gaseous MnMe(CO)2, name: dicarbonyl(methyl)manganese
functional: ωB97M-V//ωB97X-D3(BJ)
remark: the triplet is spin-contaminated, so the true gap may differ much
triplet–quintet electronic energy gap, E(triplet) − E(quintet): 0.57 eV

gaseous IrS⁺, quintet, cation of: iridium monosulfide
functional: r2SCAN-D4//ωB97X-D3(BJ)
remark: the triplet is spin-contaminated, so the true gap may differ much
triplet–quintet electronic energy gap, E(triplet) − E(quintet): 0.42 eV

gaseous WBr2, name: tungsten dibromide
functional: PBE0-D3(BJ)//ωB97X-D3(BJ)
triplet–quintet electronic energy gap, E(triplet) − E(quintet): 0.57 eV

gaseous RuI3⁻, quintet, anion of: ruthenium triiodide
functional: ωB97M-V//ωB97X-D3(BJ)
triplet–quintet electronic energy gap, E(triplet) − E(quintet): 0.48 eV

gaseous WH3⁻, quintet, anion of: tungsten trihydride
functional: B2GP-PLYP-D3(BJ)//ωB97X-D3(BJ)
triplet–quintet electronic energy gap, E(triplet) − E(quintet): 0.55 eV

gaseous IrF2⁺, quintet, cation of: iridium difluoride
functional: B2GP-PLYP-D3(BJ)//ωB97X-D3(BJ)
remark: the triplet is spin-contaminated, so the true gap may differ much
triplet–quintet electronic energy gap, E(triplet) − E(quintet): 0.39 eV

gaseous RuFCl2⁻, quintet, anion of: dichlorofluororuthenium
functional: PBE0-D3(BJ)//ωB97X-D3(BJ)
triplet–quintet electronic energy gap, E(triplet) − E(quintet): 0.45 eV

gaseous MoH(CO)⁻, quintet, anion of: carbonylhydridomolybdenum
functional: B2GP-PLYP-D3(BJ)//ωB97X-D3(BJ)
remark: a ground state's spin is unsure; spin-contaminated
triplet–quintet electronic energy gap, E(triplet) − E(quintet): 0.04 eV

gaseous Mo(OH)2, name: dihydroxomolybdenum
functional: PBE0-D3(BJ)//ωB97X-D3(BJ)
triplet–quintet electronic energy gap, E(triplet) − E(quintet): 0.68 eV

gaseous CoClBr2, name: dibromochlorocobalt
functional: r2SCAN-D4//ωB97X-D3(BJ)
remark: the triplet is spin-contaminated, so the true gap may differ much
triplet–quintet electronic energy gap, E(triplet) − E(quintet): 0.99 eV

gaseous MoMeF2⁻, quintet, anion of: difluoro(methyl)molybdenum
functional: B2GP-PLYP-D3(BJ)//ωB97X-D3(BJ)
triplet–quintet electronic energy gap, E(triplet) − E(quintet): 0.27 eV

gaseous MoCl2(OMe)⁻, quintet, anion of: dichloro(methoxo)molybdenum
functional: PBE0-D3(BJ)//ωB97X-D3(BJ)
triplet–quintet electronic energy gap, E(triplet) − E(quintet): 0.60 eV

gaseous RuMeF, name: fluoro(methyl)ruthenium
functional: B2GP-PLYP-D3(BJ)//ωB97X-D3(BJ)
triplet–quintet electronic energy gap, E(triplet) − E(quintet): 0.40 eV

gaseous V(NH2), name: amidovanadium
functional: r2SCAN-D4//ωB97X-D3(BJ)
remark: the triplet is spin-contaminated, so the true gap may differ much
triplet–quintet electronic energy gap, E(triplet) − E(quintet): 0.72 eV

gaseous Mo(O)H⁻, quintet, anion of: hydridooxomolybdenum
functional: PBE0-D3(BJ)//ωB97X-D3(BJ)
remark: a ground state's spin is unsure
triplet–quintet electronic energy gap, E(triplet) − E(quintet): 0.27 eV

gaseous IrO⁺, quintet, cation of: iridium monoxide
functional: B2GP-PLYP-D3(BJ)//ωB97X-D3(BJ)
remark: the triplet is spin-contaminated, so the true gap may differ much
triplet–quintet electronic energy gap, E(triplet) − E(quintet): 0.33 eV

gaseous Mo(EtCp)H2⁻, quintet, anion of: (ethylcyclopentadienyl)dihydridomolybdenum
functional: B2GP-PLYP-D3(BJ)//ωB97X-D3(BJ)
remark: a ground state's spin is unsure
triplet–quintet electronic energy gap, E(triplet) − E(quintet): 0.02 eV

gaseous Mo(iPrCp)H2⁻, quintet, anion of: dihydrido(isopropylcyclopentadienyl)molybdenum
functional: r2SCAN-D4//ωB97X-D3(BJ)
remark: a ground state's spin is unsure
triplet–quintet electronic energy gap, E(triplet) − E(quintet): 0.16 eV

gaseous MnCp(OH)⁺, quintet, cation of: (cyclopentadienyl)(hydroxo)manganese
functional: r2SCAN-D4//ωB97X-D3(BJ)
triplet–quintet electronic energy gap, E(triplet) − E(quintet): 0.29 eV

gaseous OsBr⁻, quintet, anion of: osmium monobromide
functional: PBE0-D3(BJ)//ωB97X-D3(BJ)
remark: the triplet is spin-contaminated, so the true gap may differ much
triplet–quintet electronic energy gap, E(triplet) − E(quintet): 0.65 eV

gaseous RuH⁺, quintet, cation of: ruthenium monohydride
functional: PBE0-D3(BJ)//ωB97X-D3(BJ)
remark: a ground state's spin is unsure
triplet–quintet electronic energy gap, E(triplet) − E(quintet): 0.06 eV

gaseous WCl3⁻, quintet, anion of: tungsten trichloride
functional: ωB97M-V//ωB97X-D3(BJ)
remark: the triplet is spin-contaminated, so the true gap may differ much
triplet–quintet electronic energy gap, E(triplet) − E(quintet): 0.45 eV

gaseous Ru(OH)2, name: dihydroxoruthenium
functional: ωB97M-V//ωB97X-D3(BJ)
triplet–quintet electronic energy gap, E(triplet) − E(quintet): 0.51 eV

gaseous W(CO)(N2), name: carbonyl(dinitrogen)tungsten
functional: B2GP-PLYP-D3(BJ)//ωB97X-D3(BJ)
remark: a ground state's spin is unsure
triplet–quintet electronic energy gap, E(triplet) − E(quintet): -0.25 eV

gaseous RuH2F⁺, quintet, rearranged, cation of: fluorodihydridoruthenium
functional: ωB97M-V//ωB97X-D3(BJ)
triplet–quintet electronic energy gap, E(triplet) − E(quintet): 0.15 eV

gaseous V(OiPr), name: isopropoxovanadium
functional: PBE0-D3(BJ)//ωB97X-D3(BJ)
remark: the triplet is spin-contaminated, so the true gap may differ much
triplet–quintet electronic energy gap, E(triplet) − E(quintet): 0.61 eV

gaseous ReS⁺, quintet, cation of: rhenium monosulfide
functional: B2GP-PLYP-D3(BJ)//ωB97X-D3(BJ)
remark: the triplet is spin-contaminated, so the true gap may differ much; spin-contaminated
triplet–quintet electronic energy gap, E(triplet) − E(quintet): 0.25 eV